1. AlN, potassium substitutional on aluminum (KAl), charge +1, spin 3/2, about C3v symmetry, nucleus: N with 3 Al at 1.82 to 1.83 Å and 1 K at 2.39 Å, 3.78 Å from the atom with the most spin: DD-PBE0 on HSE06 geometries (remark: a state with opposed spins is lower; the ground state is unsure) isotropic ¹⁴N hfcc 0.48 MHz, ¹⁴N anisotropic hyperfine constant b (A∥ = a + 2b) 0.72 MHz, CQ(¹⁴N) -0.65 MHz, spin density integrated over the atom's Voronoi cell 0.038 electrons
2. HfO2 (Pca21, No. 29), complex formed by a nitrogen substitutional on oxygen and an aluminum substitutional on hafnium (NO–AlHf), charge +1, spin 1/2, on the O site with 3 Hf at a mean 2.10 Å, about C1 symmetry, nucleus: N with 1 O at 1.41 Å, 1 Al at 1.93 Å and 1 Hf at 2.34 Å, part of the defect and with the most spin: PBEsol on HSE06 geometries (remark: the electron may be partly the host's own) isotropic ¹⁴N hfcc 21.9 MHz, ¹⁴N anisotropic hyperfine constant b (A∥ = a + 2b) 38.3 MHz, CQ(¹⁴N) -6.23 MHz, spin density integrated over the atom's Voronoi cell 0.748 electrons